zirconium orthosilicate (I4₁/amd), Mo_Si; r2SCAN with HSE06 band edges; highest stable charge 2 e
moly disilicide (I4/mmm), (001) cleavage with In replacing Si atoms at the fracture plane, C11b, In areal density 2.44 atoms/nm², i.e. 1 per 4 primitive cells of the cleavage plane, no net charge, cleavage between layers separated by 1.33 Å, symmetric Si termination; RPBE on rescaled r2SCAN geometries (remark: not checked against measurements; may be of another magnetic state); change in the rigid work of separation per In atom (from the pure crystal's) -1.68 eV; peak traction (in rigid separation, estimated at r2SCAN's peak opening) 27.0 GPa; relative change in the peak traction (from the pure crystal's, estimated at r2SCAN's peak opening) -16.3 %
a 3-atom Sn cluster on a free monolayer of MoS2, with one top S in 16 missing, lowest form found, unreacted with the surface; r2SCAN+rVV10 (remark: this method missed its lab check; the flat form isn't level); binding energy per atom against free atoms (positive if bound) 2.93 eV
reaction SiCl₄* → SiCl₃* + Cl* on Ru/Si-terminated CsCl-type RuSi(110) with 3.1 PF₃ per nm² preadsorbed, periodic surface cell of 0.97 square nanometres; r2SCAN+rVV10//rev-vdW-DF2 (remark: the same calculation in rev-vdW-DF2 missed its lab check on clean surfaces' barriers; DFT didn't follow the whole path; the clean surface's value is doubtful); energy of the transition state less that on the clean surface, both relative to the gas 0.27 eV
bare (111)-oriented iridium surface, Cl atom (bonded to W, and to Ir of the surface; Cl-W 2.78 Å, Cl-surface Ir 2.38 Å) of intact adsorbed WOCl4, θ = 0.98 nm⁻²; r2SCAN ΔSCF on r2SCAN+rVV10 geometries (remark: its lab check passed, but had no case like this; partly dissociated, with a bond stretched by over 18%; at best metastable, as a reacted form is lower); core-level Cl 2p3/2 binding energy (from the Fermi level, calibrated to one measured line) 197.68 eV
the reaction Al(CH3)3* → Al(CH3)2* + CH3* on Al-terminated γ-TiAl(110) precovered with 8.8 Cl per nm², 1.37 nm² cell; harmonic transition-state theory on rev-vdW-DF2 (remark: this method missed its lab check on clean surfaces' barriers; the surface itself rearranges; the layer rearranges into a lower form than its reference; an adsorbed state may be short-lived; the layer has a lower arrangement that the search missed; counts from the reactant's rearranged layer; the search may have missed a lower arrangement of the layer; may include a further rebuilding of the surface; the layer is metastable); log10 of the forward rate constant in s⁻¹ (200 °C) 7.6; log10 of the forward rate constant in s⁻¹ (300 °C) 8.6; log10 of the forward rate constant in s⁻¹ (400 °C) 9.2
amorphous phase of Nb₂O₅, one H2O molecule, single-cell bottleneck, center-to-nearest-atom distance 1.68 Å in the pristine glass, closest approach 1.69 Å between H and O; PBE0-D3(BJ) on r2SCAN+rVV10 geometries (remark: not checked against measurements; a learned potential made the glass; bonds of the glass change; for the intact gas, which may also react with the glass; what the saddle joins is unconfirmed; the barrier is only a lower bound for its path; one of the path's saddles is unconfirmed, so the barrier may be too low; a lower path may be missing); barrier to permeation (highest point of the easiest path through the glass, relative to the free gas) 0.79 eV
aqueous conversion of [In(C3H7NO2)(OH)(H2O)4]²⁺ (octahedral, singlet, ligand bound by 1 carboxyl O, protonated at amine N) to [In(C3H6NO2)(H2O)4]²⁺ (octahedral, singlet, ligand bound by 1 amine N and 1 carboxyl O), balanced by liquid water; ligand, in any protonation state: L-alaninate; ωB97M-V/SMD//B3LYP-D4 with 12 explicit outer waters and a learned potential's vibrations (remark: not checked against measurements; unsure by about 10 kJ/mol; a structure keeps a stray imaginary mode); standard Gibbs energy change at 25 °C 5.0 kJ/mol
ligand-exchange pathway from GaH₂(C₂H₅) + BH₃ to GaH₃ + BH₂CH₂CH₃ in the gas phase; ωB97X-D3(BJ); Ga-H distance (new bond in the first product) 1.57 Å; Ga-H Mayer bond order (new bond in the first product) 0.96; Hirshfeld charge on the Ga in the first product 0.40 e; B-C distance (new bond in the second product) 1.56 Å; B-C Mayer bond order (new bond in the second product) 1.10; Hirshfeld charge on the B in the second product 0.17 e
amorphous SnO2, one Ne atom, at one cell's lowest site, centred 2.38 Å from the nearest atom of the undisturbed glass, closest contact Ne to O 2.49 Å; rev-vdW-DF2 on r2SCAN+rVV10 geometries (remark: not checked against measurements; a learned potential made the glass); solution energy (from the free gas, negative if bound) 0.33 eV
Si₂H₆* dissociating to SiH₃SiH₂* + H* on Rh(111) at 2.5 Me-amd/nm², 1.57 nm² cell, Me-amd: N,N'-dimethylacetamidinate; optB88-vdW//rev-vdW-DF2 (remark: the same calculation in rev-vdW-DF2 missed its lab check on clean surfaces' barriers; an adsorbate has partly split; the saddle has no imaginary mode on a rigid slab; the saddle is mainly another motion than the bond's breaking; further bonds break past the saddle); reverse activation barrier from the separately adsorbed products 3.95 eV
the reaction CH3CH(CH3)OH* → CH3CH(CH3)O* + H* on Ru(0001) precovered with 2.9 CH2CHCH2 per nm², 1.02 nm² cell; RPBE//rev-vdW-DF2 (remark: it binds differently on the clean surface); energy of the transition state less that on the clean surface, both relative to the gas 0.33 eV
near-interfacial O vacancy in the am-Al₂O₃/ZnO(112̄0) heterostructure, 2.3 Å into the ZnO from interface 1, total charge 0, reaction: the O vacancy + H2 → 2 H on its cations; RPBE (remark: one path at one site in one model; more than one step, with one saddle converged; not checked against measurements); energy of the transition state relative to the neutral site alone and H2 in the gas 2.65 eV
Cl-capped Si(111) (one Cl per first-layer Si) functionalized with 0.9 F per nm² by displacement of Cl, recoil ejection of SiF from the surface, whole SiF group kicked along the outward surface normal, 3 Si–Si bonds to the surface, group's Si atom 2.07 Å below the topmost atom, 1.15 nm² cell, 0 K; r2SCAN+rVV10 on r2SCAN geometries (remark: the same calculation in r2SCAN missed its lab check on differences between elements' cohesive energies); frozen-atom removal energy (to take neutral SiF far away with every atom frozen) 6.40 eV
amorphous In-Ga mixed oxide with a molar In-to-Ga ratio of 1:2, In atom (bonded to 6 O; to 5 O without the defect; 2.61 Å from the defect) at interstitial H (charge +1; as a hydroxyl; nearest metals Ga at 2.5 Å, In at 2.6 Å, Ga at 2.7 Å, Ga at 2.8 Å and In at 3.2 Å); LAK on r2SCAN geometries (remark: such values missed their lab check, which had only other elements; a learned potential made the glass); quadrupole coupling C_Q of ¹¹⁵In 323 MHz
cleavage of the Si–C bond in Si(OH)₃-CH₃, a molecular model of low-k organosilicate glass, by the HF₂⁻ ion in water, no further explicit waters, etchant at 1 mol/L, associative path; r2SCAN-D4/SMD//B3LYP-D4 (remark: this method missed its lab check; B3LYP-D4 and ωB97M-V disagree, so the saddle may be misplaced; with so few waters the barrier may be far off); Gibbs energy barrier at 25 °C (largest rise from the reactants or any minimum reached first) 135.0 kJ/mol; log10 of the Eyring rate per bond in s⁻¹ (25 °C, 1 mol/L of etchant) -10.9